Calculated properties

PET-OMAD-S (machine-learned potential) gives C15 LaNi₂ (-4.5% biaxial strain in the (001) plane) a lowest optical phonon at the zone centre (negative if imaginary) of 93.26 cm⁻¹.